HSE06 predicts that a neutral Zn vacancy in Pd2Au5Zn [Pbam] (32-atom cell) has a DOS near E_F (about ±0.4 eV) of 0.226 states/eV per atom. r²SCAN+SOC gives a substitutional zirconium impurity at the nickel site (8-fold site) in Ti-Ni compound Ti₃Ni₄ [#148] (12.5% Zr) a DOS near E_F (about ±0.4 eV) of 0.973 states/eV per atom. HSE06 predicts that neutral antisite aluminum on the titanium sublattice in Ti-Nb-Ru-Al compound Ti₂NbRu₆Al₃ [#164] (36-atom cell) has a DOS near E_F (about ±0.4 eV) of 0.478 states/eV per atom. PBEsol predicts that neutral antisite rhodium on the magnesium sublattice (next to 3 Rh) in Ba-Mg-Rh-Cu compound Ba₄Mg₂RhCu [#187] (32-atom cell) has a DOS near E_F (about ±0.4 eV) of 0.896 states/eV per atom. r²SCAN-L predicts that a neutral vacancy on the nickel sublattice in yttrium nickel boride YNiB₄ [#139] (24-atom cell) has a DOS near E_F (about ±0.4 eV) of 0.277 states/eV per atom. SCAN+rVV10 predicts that a substitutional potassium impurity at the barium site in Ba-Zn-Al compound Ba₂ZnAl₇ [#115] (1 in 8) has a DOS near E_F (about ±0.4 eV) of 0.304 states/eV per atom. PBEsol gives a neutral As vacancy (site 1 of 8) in InAl3B4As8 [Cm] (48-atom cell) a DOS near E_F (about ±0.4 eV) of 0.126 states/eV per atom. TM predicts that the Mn-Au-Al compound MnAu₂Al [#123] (remark: not the ground state) has a DOS near E_F (about ±0.4 eV) of 0.471 states/eV per atom, an electron spin polarization in an energy window around E_F of -33.30 % and a maximum local spin moment of 3.891 Bohr magnetons. r²SCAN+SOC predicts that Zr substituting for Nb (site 3 of 5) in Nb14VSn [P4/mmm] (1 in 28) has a DOS near E_F (about ±0.4 eV) of 1.123 states/eV per atom. r2SCAN predicts that a neutral vacancy on the strontium sublattice in strontium platinum gallium germanide SrPt₂GaGe [#129] (30-atom cell) has a DOS near E_F (about ±0.4 eV) of 0.524 states/eV per atom. PBEsol predicts that a substitutional platinum impurity at the palladium site in Ca-Pd-Zn compound CaPd₂Zn₂ [#127] (1 in 12) has a DOS near E_F (about ±0.4 eV) of 0.332 states/eV per atom. r²SCAN+SOC gives Si substituting for Al (14-fold site) in ScTiCu4Al2 [P4/mmm] (1 in 8) a DOS near E_F (about ±0.4 eV) of 0.292 states/eV per atom.